AlGa3N2As2 (Cmm2, #35) (-2% equibiaxial strain in (001)) was studied in MACE-MPA-0 (machine-learned potential) (remark: doubtful: it relaxed to a cell whose proportions differ from the given one's by over 8%), where its average volume per atom equals 16.3 A^3/atom.